SnZnSe2 [R3m], at 1 GPa; N12-SX; calculated band gap: 1.0 eV
AlRhF6 [R-3], +1.5% uniaxial strain along [1-100]; DFT-r2SCAN; static permittivity: 5
BaB$_2$GeO$_6$ [R$\bar{3}$, No. 148], +1.5% uniaxial deformation along [0001]; DFT-PBEsol (remark: without LO-TO splitting); top optical phonon: 1221 cm⁻¹
Ti$_2$TaMoC$_4$ [P2/m, No. 10]; DFT-PBEsol; volume: 10 Å³ per atom
Cu$_3$AsTe$_4$ [I$\bar{4}$2m, No. 121], +2% uniaxial deformation along [100]; DFT-r2SCAN (remark: without LO-TO splitting); top optical phonon: 192 cm⁻¹
L12 Pt$_3$Cd, +1.6% equibiaxial strain in (001); DFT-PBEsol; volume: 16 Å³ per atom
L10 MnAl; rSCAN; volume: 13 Å³ per atom
InAl$_2$Ga$_4$P$_4$Sb$_3$ [Cm, No. 8]; DFT-HSE06; calculated band gap: 0.8 eV